{"compound": "Ti₄CP₂N", "space_group": "P-3m1", "system": "Sb(P) center, 1 in 8", "method": "r²SCAN+SOC", "electronic DOS in a window of about ±0.4 eV centered on the Fermi energy [states/eV per atom]": 0.418}
{"compound": "MgCe", "space_group": "Pm-3m", "method": "BEEF-vdW", "electronic DOS in a window of about ±0.2 eV centered on the Fermi energy [states/eV per atom]": 3.778, "mean magnitude of the group velocity on the Fermi surface [10⁵ m/s]": 0.878}
{"compound": "TiRu2Ge", "system": "(110) film, about 8 Å thick, with Sn for the outermost Ge", "method": "DFT (PBEsol)", "E_vac − E_F [eV]": 4.4}
{"compound": "FePd₂Ni₆", "space_group": "C2/m", "system": "(001) surface plane, 10.8 Å film", "method": "HISS", "remark": "doubtful: the run may have ended in a false, metastable or unconverged electronic or spin state", "E_vac − E_F [eV]": 4.2}
{"compound": "Co₃Pt₂NiSi₃", "space_group": "P3m1", "method": "SevenNet-0 (machine-learned potential)", "second-order elastic constant C44 [GPa]": 40.96, "ν (Hill average)": 0.393, "polycrystalline longitudinal sound velocity [km s⁻¹]": 4.973, "speed of sound (shear waves, polycrystal) [km s⁻¹]": 2.085, "Debye characteristic temperature from elastic data [K]": 294.7}
{"compound": "Sr₂IrN₂", "space_group": "I4/mmm", "system": "(001) surface plane, 6.2 Å film", "method": "HSE06 hybrid DFT", "remark": "doubtful: it includes the strain energy of another functional's geometry", "surface energy per unit area [J m-2]": 0.7}
{"compound": "Mg₂CdSe₃", "space_group": "Cc", "system": "(010) surface plane, 12.7 Å film", "method": "DFT (PBEsol)", "valence band maximum below the vacuum level [eV]": 6.2}
{"compound": "MgMnAu2", "space_group": "Fm-3m", "method": "DFT (PBEsol)", "electronic DOS in a window of about ±0.2 eV centered on the Fermi energy [states/eV per atom]": 0.440, "mean magnitude of the group velocity on the Fermi surface [10⁵ m/s]": 8.113, "spin polarization around the Fermi energy [%]": -32.18, "Hill-averaged shear modulus G_H [GPa]": 34.03, "Young's modulus E in the Hill approximation [GPa]": 92.91, "second-order elastic constant C11 [GPa]": 128.2}